Simulation summary

Formula  Space group  Functional  Remark  Excess enthalpy over a mechanical mixture of P42/mmc CsAgC2 and P42/mmc CsAgSi2 [meV atom⁻¹]
Cs2Ag2Si3C  Pmm2, #25  r2SCAN+D3(BJ)  doubtful: the cell and its end members may not have kept one structure  152.2